a short-circuited TiN(111)/ZrO₂(001)/TiN(111) capacitor with a polar Pca2_1 film and Ti-terminated electrodes (8 cation planes thick, rock-salt TiN strained to fit the film, abrupt single-domain model, polarization counted from cubic fluorite, with 1/2 O added and 1/2 H added for each outermost cation at its top interface, polarized away from the top interface, at the interface that the polarization points away from) was studied in r²SCAN+rVV10 (remark: not checked against measurements), where its areal number density of film H to electrode Ti contacts equals 6.3 per nm², its shortest distance from a film hydrogen atom to an electrode titanium atom equals 1.84 Å, its mean interfacial bond length between film H and electrode Ti equals 1.93 Å, its areal number density of film O to electrode Ti contacts equals 30.0 per nm², its shortest distance from a film oxygen atom to an electrode titanium atom equals 1.92 Å and its mean interfacial bond length between film O and electrode Ti equals 2.16 Å.